Computed values

an O vacancy with added 2 H near the interface of Al2O3 on As-terminated GaAs(001), 1.8 Å into the amorphous Al2O3 from interface 1, the upper As-terminated (001) face of GaAs against Al2O3; HISS (remark: one site in one model; shallow levels aren't counted); defect charge q stable over the whole GaAs bandgap 0.00 e